DFT results

| Compound | Symmetry | Case | Theory | Lattice constant a [Å] | Lattice constant c [Å] | Density [g/cm³] | Mean distance to the nearest neighbour [Å] | Shortest distance from Mo to its first shell of neighbours [Å] | Longest distance from Mo to its first shell of neighbours [Å] |
|---|---|---|---|---|---|---|---|---|---|
| rhombohedral Ta2MoCo9 | R-3m | +0.8% uniaxial deformation along [0001] | PBEsol | 5.054 | 18.57 | 11.99 | 2.455 | 2.527 | 2.536 |